Simulation summary

Task: estimate the RPA@PBEsol result for Fe$_4$N$_3$ (space group I4/mmm, No. 139) (spins ferromagnetic) (remark: doubtful: it includes the strain energy of another functional's geometry).
Answer: E$_f$ 0.2 eV atom⁻¹